Calculated properties

HSE06 hybrid DFT predicts that orthorhombic Li2 O4 Pu1 in Pnma, No. 62 has a calculated least direct gap of 2.20 eV.
HSE06 hybrid DFT predicts that rhombohedral Ba2 Bi1 Ga1 O6 in R-3m, No. 166 has a calculated least direct gap of 1.99 eV, a calculated band gap with spin-orbit coupling of 2.02 eV and a calculated least direct gap with spin-orbit coupling of 2.02 eV.
HSE06 hybrid DFT predicts that tetragonal Cl4 Cs2 I2 Sn1 in I4/mmm, No. 139 has a calculated least direct gap of 2.18 eV, a calculated band gap with spin-orbit coupling of 1.94 eV and a calculated least direct gap with spin-orbit coupling of 1.94 eV.
HSE06 hybrid DFT gives orthorhombic N2 Te1 Zr2 in Immm, No. 71 a calculated least direct gap of 1.28 eV, a calculated band gap with spin-orbit coupling of 1.08 eV and a calculated least direct gap with spin-orbit coupling of 1.20 eV.
HSE06 hybrid DFT predicts that CsBe2PuF8 in R32 has a calculated least direct gap of 3.76 eV.
HSE06 hybrid DFT predicts that FeAlIrO6 in P-31c has a calculated least direct gap of 1.28 eV.
HSE06 hybrid DFT gives monoclinic I2 Np1 S2 in C2/m, No. 12 a calculated least direct gap of 2.04 eV.
HSE06 hybrid DFT gives rhombohedral C2 Ni1 O6 Rb2 in R-3m, No. 166 a calculated least direct gap of 4.77 eV.